Relaxed structures from a DFT study of the aqueous cleavage of the Si-Ge bond of Si(GeH3)(OH)2-GeH3 (a cluster model of SiGe) by F⁻; no further explicit waters

They can include metastable forms and fragments. Learned potentials proposed many of the starting structures.

The reactants' complex (1 F, 2 Ge, 8 H, 2 O and 1 Si atoms, charge -1, singlet), relaxed in B3LYP-D4 in a continuum of water:
14
pbc="F F F"
O 0.641 0.173 1.905
Si 0.365 -0.085 0.274
O 1.223 -1.326 -0.325
Ge -1.999 -0.48 0.193
Ge 0.987 1.882 -0.949
F 0.6 -3.587 0.081
H 1.533 0.449 2.172
H 0.93 -2.363 -0.13
H -2.422 -1.671 1.085
H -2.462 -0.798 -1.247
H -2.8 0.754 0.666
H 0.679 1.736 -2.457
H 2.499 2.185 -0.819
H 0.227 3.132 -0.449

The products' complex (1 F, 2 Ge, 8 H, 2 O and 1 Si atoms, charge -1, singlet), relaxed in B3LYP-D4 in a continuum of water:
14
pbc="F F F"
O 2.045 -0.217 0.259
Si 1.093 1.081 0.715
O 0.501 1.951 -0.444
Ge -0.506 0.311 2.32
Ge -0.872 -0.931 -2.421
F 2.199 1.889 1.639
H 0.664 -1.047 -2.441
H 1.737 -0.712 -0.516
H 0.14 -0.419 3.525
H -1.346 1.468 2.915
H -1.517 -0.684 1.703
H -1.373 -1.021 -0.971
H -1.293 0.414 -3.037
H -1.473 -2.083 -3.247

An intermediate (1 F, 2 Ge, 8 H, 2 O and 1 Si atoms, charge -1, singlet), relaxed in B3LYP-D4 in a continuum of water:
14
pbc="F F F"
O -3.151 0.07 -0.278
Si -1.56 0.473 -0.219
O -1.192 0.438 1.363
Ge -0.152 -0.842 -1.616
Ge 2.076 0.249 1.735
F -1.443 2.011 -0.751
H -3.591 0.02 -1.141
H -0.202 0.391 1.582
H 1.237 -0.191 -1.744
H 0.009 -2.252 -1.017
H -0.772 -0.971 -3.023
H 2.823 -1.028 1.129
H 2.948 1.314 0.921
H 2.97 0.32 3.06

An intermediate (1 F, 2 Ge, 8 H, 2 O and 1 Si atoms, charge -1, singlet), relaxed in B3LYP-D4 in a continuum of water:
14
pbc="F F F"
O 0.205 0.552 2.008
Si 0.617 -0.034 0.473
O 1.425 -1.514 0.306
Ge -1.566 -1.246 0.39
Ge 0.178 1.327 -1.485
F 2.174 0.804 0.571
H 0.871 1.154 2.377
H 2.39 -1.418 0.258
H -1.81 -2.076 -0.916
H -1.877 -2.29 1.518
H -2.829 -0.32 0.43
H -1.133 0.97 -2.238
H 1.303 1.255 -2.555
H 0.051 2.837 -1.137
